Li2Zn2AsP (Cm), -1.2% uniaxial strain along [100] by HSE → theoretical minimum direct band gap 1.660 eV
KAuH₂ (R3̄m, #166) by PET-MAD-S 1.6 (machine-learned potential) (remark: doubtful: it relaxed to a cell whose proportions differ from the given one's by over 8%) → incompressibility 13 GPa
Sr2Ag2AsPO8 (Amm2) by MACE-MPA-0 (machine-learned potential) → volume per atom 15.3 Å3/atom
RuGa₂Al₆ (P6̄2m, #189) by HSE → lowest Γ-point phonon frequency excluding acoustic modes (imaginary reported as negative) 94.76 cm-1